Computed values

We ran RPBE on hexagonal NaSnP (P6$_3$mc) (+2% equibiaxial strain in (10-10)) and found that its volume per atom is 28.5 Å³ per atom.

We ran DFT (PBE) on TiSn3O8 (Immm) (-4.5% uniaxial strain along [100], other dimensions held) (remark: without LO-TO splitting) and found that its maximum zone-center phonon frequency (no LO-TO splitting) is 769 cm⁻¹.

We ran DFT (PBE) on monoclinic ordered Ga$_{0.75}$Al$_{0.25}$As (Pm) (sheared by +1.5% between the [001] and [100] axes) and found that its harmonic average of the effective mass of holes over crystal directions is 0.095 m₀, its strain energy is 0.534 meV per atom and its stress in shear is 0.478 GPa.

When tetragonal Bi$_2$O$_2$Te (I4/mmm) is calculated with SevenNet-l3i5 (machine-learned potential), the formation energy per atom is -0.91 eV atom⁻¹.